{"compound": "Cu1 Pt2", "space_group": "R-3m", "system": "(0001) facet, 13.2 Å film", "method": "BEEF-vdW", "DOS within ~0.2 eV of EF [states/eV per atom]": 0.986}
{"compound": "Bi1 Ga1 Sn1", "system": "(110)-oriented slab, about 12 Å thick, with Al for the outermost Ga", "method": "HSE06 hybrid DFT", "remark": "doubtful", "DOS within ~0.2 eV of EF [states/eV per atom]": 0.389}
{"compound": "HfZrNb2Si2", "space_group": "I4mm", "system": "(100) surface, 5.7 Å film", "method": "rev-vdW-DF2", "DOS within ~0.2 eV of EF [states/eV per atom]": 1.052}
{"compound": "Ba6 In1 Mg2", "space_group": "Fmmm", "system": "(100) facet, 9.1 Å film", "method": "BLYP", "DOS within ~0.2 eV of EF [states/eV per atom]": 0.935}
{"compound": "Al1 Co1 Cu2", "system": "(11-20)-oriented slab, about 8 Å thick, with Sn for the outermost Al", "method": "DFT-LDA", "DOS within ~0.2 eV of EF [states/eV per atom]": 0.796, "spin polarisation in the vicinity of the Fermi level [%]": -35.92, "maximum site-projected spin moment [μB]": 1.406}
{"compound": "Au3 Cu2", "space_group": "Immm", "method": "GGA-PBEsol", "DOS within ~0.2 eV of EF [states/eV per atom]": 0.278}
{"compound": "ScTiCo2", "space_group": "P4/mmm", "method": "DFT-LDA", "DOS within ~0.2 eV of EF [states/eV per atom]": 1.028, "Fermi velocity averaged over the Fermi surface [10⁵ m/s]": 2.845, "maximum site-projected spin moment [μB]": 0.000}
{"compound": "VIr3", "space_group": "Pm-3m", "system": "(311) surface, 6.9 Å film", "method": "HSE12s", "DOS within ~0.2 eV of EF [states/eV per atom]": 0.716}
{"compound": "Ta3Ni4", "space_group": "I4/mmm", "system": "(100) surface, 6.3 Å film", "method": "r2SCAN+rVV10", "DOS within ~0.2 eV of EF [states/eV per atom]": 0.953}
{"compound": "Au1 Cu1 Ni3 Sn2", "space_group": "Cm", "system": "(010) facet, 5.9 Å film", "method": "GGA-PBEsol", "DOS within ~0.2 eV of EF [states/eV per atom]": 0.735}
{"compound": "Co1 Ni5", "space_group": "P2/m", "system": "(001) facet, 6.0 Å film", "method": "PBEsol+SOC", "DOS within ~0.2 eV of EF [states/eV per atom]": 1.512, "maximum site-projected spin moment [μB]": 1.772, "highest atom-resolved orbital moment mL in absolute value [μB]": 0.062}
{"compound": "Ca1 Ge2 Pd4", "space_group": "P42/mnm", "system": "(001) facet, 7.7 Å film", "method": "r2SCAN meta-GGA", "DOS within ~0.2 eV of EF [states/eV per atom]": 0.438}
{"compound": "Au2 Ni1 Sc3", "space_group": "P-3m1", "system": "(10-10) facet, 8.0 Å film", "method": "HSEsol", "DOS within ~0.2 eV of EF [states/eV per atom]": 0.491}
{"compound": "In3 Sc1 Ti3", "space_group": "P63/m", "system": "(0001) facet, 9.4 Å film", "method": "r2SCAN+SOC", "DOS within ~0.2 eV of EF [states/eV per atom]": 1.019}
{"compound": "Ti6Co5Cu", "space_group": "Immm", "system": "(001) surface, 6.3 Å film", "method": "r2SCAN meta-GGA", "remark": "doubtful", "DOS within ~0.2 eV of EF [states/eV per atom]": 0.655, "spin polarisation in the vicinity of the Fermi level [%]": 11.92, "maximum site-projected spin moment [μB]": 1.371}
{"compound": "N1 Ti1 W1", "space_group": "I41md", "system": "(110) facet, 7.4 Å film", "method": "r2SCAN meta-GGA", "DOS within ~0.2 eV of EF [states/eV per atom]": 0.704}